DFT results

RbKAgSb in Ama2, #40; vdW-DF-cx (remark: doubtful); directionally averaged hole effective mass (harmonic mean): 2.016 m_e
Cs3RbAu4 in Pm-3m; r2SCAN-L; directionally averaged hole effective mass (harmonic mean): 0.628 m_e
LiMgSeCl in R3m; TASK (remark: doubtful); directionally averaged hole effective mass (harmonic mean): 0.797 m_e
RbKCaH4 in I4mm, #107; DFT (r2SCAN) (remark: doubtful); directionally averaged hole effective mass (harmonic mean): 2.136 m_e
CsZnCdBO3Cl2 in R3, #146; DFT (r2SCAN); directionally averaged hole effective mass (harmonic mean): 2.438 m_e; highest Γ-point phonon frequency of the simulation cell: 1247 cm-1; energy relative to the composition-weighted average of CsZn2BO3Cl2 and CsCd2BO3Cl2 in their R32 forms: -1.759 meV per atom
Ga3AlPN3 in Pm, #6; DFT (r2SCAN) (remark: doubtful: the gap is so narrow that the bands may be inverted); directionally averaged hole effective mass (harmonic mean): 0.357 m_e
KHI2 in R-3m; vdW-DF2 (remark: doubtful: it relaxed to a cell whose proportions differ from the given one's by over 8%); directionally averaged hole effective mass (harmonic mean): 0.876 m_e; elastic constant C11: 8.87 GPa; elastic constant C12: 9.35 GPa; elastic constant C13: 11.71 GPa; elastic constant C33: 28.74 GPa
Cu2InGaS4 in I-42m, #121; DFT (r2SCAN); directionally averaged hole effective mass (harmonic mean): 0.358 m_e
K2CdSiSe4 in I-42m, #121; DFT (r2SCAN) (remark: doubtful); directionally averaged hole effective mass (harmonic mean): 1.429 m_e
FrK3Br4 in Cmmm, #65; DFT-PBEsol (remark: doubtful); directionally averaged hole effective mass (harmonic mean): 1.315 m_e
FrRbAg2Te2 in P-3m1, #164; DFT-PBEsol; directionally averaged hole effective mass (harmonic mean): 0.104 m_e; Voigt–Reuss–Hill shear modulus: 15.09 GPa; VRH-averaged elastic modulus E: 38.16 GPa; elastic constant C11: 67.37 GPa; elastic constant C12: 30.88 GPa
Zn5Se3Te2 in R3m, #160; DFT-PBEsol; directionally averaged hole effective mass (harmonic mean): 0.195 m_e; Voigt–Reuss–Hill shear modulus: 26.43 GPa; VRH-averaged elastic modulus E: 68.78 GPa; elastic constant C11: 98.60 GPa; elastic constant C12: 39.14 GPa